Calculated properties

With r²SCAN+rVV10, we obtain for Cl4KNd (P4/mmm, tetragonal) a shear modulus of 16 GPa and an elastic modulus of 42 GPa.

Calculations on LaS2SbSr2 (P-3m1, trigonal) with r²SCAN+rVV10 yield a shear modulus of 21 GPa and an elastic modulus of 55 GPa.

Experiment gives Fe3Al (Fm-3m) a Young's modulus of 141 GPa. With DFT-r2SCAN, we obtain for Fe3Al (P4/mmm) a shear modulus of 46 GPa and an elastic modulus of 126 GPa.

Calculations on AgO12Pd7 (P2/m, monoclinic) with DFT-r2SCAN yield a shear modulus of 52 GPa and an elastic modulus of 144 GPa.

With DFT-r2SCAN, we obtain for titanium monotelluride (P63/mmc, hexagonal) a shear modulus of 44 GPa and an elastic modulus of 107 GPa.

With DFT-r2SCAN, we obtain for CuN16Sc7Zr8 (I4/mmm, tetragonal) a shear modulus of 165 GPa and an elastic modulus of 403 GPa.

With r²SCAN+U+rVV10, we obtain for Sm2CoHfO6 (P21/c) a shear modulus of 71 GPa and an elastic modulus of 188 GPa.

With DFT-r2SCAN, we obtain for AuPdTi6 (Pm-3, cubic) a shear modulus of 63 GPa and an elastic modulus of 164 GPa.